Simulation summary

amorphous InGaZnO4 of low density (5.24 g/cm³), Ga atom (bonded to 4 O at 1.82 to 1.87 Å) (the lower in coupling of 2 such), defect-free, quenched sample 6 | r2SCAN with semicore states (remark: such values missed their lab check; a learned potential made the glass) | gallium-71 quadrupolar coupling C_Q 14.1 MHz